formula & method & remark & reaction energy (each species adsorbed separately) [eV] \\
\hline
Langmuir–Hinshelwood step MoO$_2$Br$_2$* + BH$_2$* → MoO$_2$Br* + BH$_2$Br* on Mo(110) & r2SCAN+rVV10//rev-vdW-DF2 & this method puts whole depositions too far uphill & 0.93 \\
CH$_3$C(C)CHC(CH$_3$)CHO* + O* → CH$_3$C(C)CC(CH$_3$)CHO* + OH* step on the (10$\bar{1}$1) surface of Ru & optB88-vdW//rev-vdW-DF2 & not checked against measurements & 0.44 \\